First-principles data

GGA-PBEsol run on La2InGaO6 [#14] finished: mixing enthalpy with respect to Pnma LaInO3 and Pnma LaGaO3 = 14.52 meV per atom